[PBE] tetragonal WSi2, tantalum atom occupying a tungsten lattice site (TaW), 1/9 substitution: density of states within about 0.4 eV of the Fermi level = 0.167 states/eV per atom